Simulation summary

| crystal | symmetry | case | theory | remark | computed energy gap [eV] |
|---|---|---|---|---|---|
| SrLiAs | P4/nmm | constrained to the LiSrP lattice | DD-r2SCANH | - | 1.41 |
| Al₂PdNiTa₂ | C2/m | - | GGA-PBEsol | - | 0.00 |
| Zr₃SSe₅ | P3m1 | at 2 gigapascals | DD-RSH-CAM | - | 0.70 |
| Ca2In4SO7 | R3m | - | GW (G0W0@r2SCAN) | - | 3.02 |
| In₄YP₅ | I4̄m2 | - | HSE | - | 1.40 |
| Ca4AsSe2Cl | I4/mmm | on the lattice of Ca4AsS2Cl | HSE | - | 2.08 |
| AlMoW₂ | Ama2 | - | AM05 | - | 0.00 |
| ordered Mg₀.₇₅Hg₀.₂₅S₀.₇₅Te₀.₂₅ | Pmm2 | - | M08-HX | - | 3.65 |
| CsRb3O4 | C2 | - | DD-RSH-CAM | - | 5.89 |
| PtNbTa₂S₈ | Pmm2 | - | TM | - | 0.00 |
| SrSiO3 | Pm-3m | -2.4% uniaxial strain along [110] | DFT-LDA | - | 3.20 |
| PdNi₂Si₂ | P4/mbm | - | DFT-LDA | - | 0.00 |
| CoAlGe | P4/nmm | +1% biaxial strain in the (110) plane | HSE | - | 0.00 |
| MnMgSe₂ | Cm | - | r²SCAN | not the ground state | 1.71 |
| HfZr2S2Se2Te2 | Cm | +1.2% biaxial strain in the (001) plane | HSE06+D3(BJ) | - | 0.00 |
| BiCa₄S₂I | I4/mmm | - | DFT-LDA | - | 0.84 |
| ordered MgSe₀.₂₅Te₀.₇₅ | I4̄2m | (001) plane strained biaxially by -1.6% | HSE | - | 3.10 |
| BiAsSe | C2/m | - | DFT-LDA | - | 0.00 |
| GaCuPdBa | R3m | (0001) plane strained biaxially by +1.5% | HSE | - | 0.00 |
| In₄NP₃ | R3m | - | HSEsol | - | 0.00 |
| BiHfZn | P4/nmm | - | HISS | - | 0.00 |
| Cs₃H₂F | Immm | (001) plane strained biaxially by +1.5% | DFT-LDA | - | 2.48 |
| La4P3Sb | Cmmm | on the lattice of Y4P3Sb | HSE | - | 0.00 |
| Mo₆Ta₂W | P3̄1m | - | HSE12s+SOC | - | 0.00 |
| Ir₂VTaO₈ | Immm | (001) plane strained biaxially by -0.5% | HSE | - | 0.00 |
| HfZrO4 | Cmmm | +1% biaxial strain in the (100) plane | HSE | - | 5.15 |
| PdPt₃ | Cmmm | constrained to the Pt₃Cu lattice | rSCAN | - | 0.00 |
| Ti3Zn2Cd | Cmmm | on the lattice of Ti3Zn2Ga | DFT-LDA | - | 0.00 |
| W₄Ti₅ | P3̄m1 | - | HISS | - | 0.00 |
| CoFeCrGe | F4̄3m | - | OFR2 | doubtful | 0.00 |
| Bi₂Cs₂O₅ | P1 | - | DD-RSH-CAM | - | 3.82 |
| BiLiCs₂Cl₆ | Fm3̄m | - | GW (G0W0@HSE06) | - | 5.95 |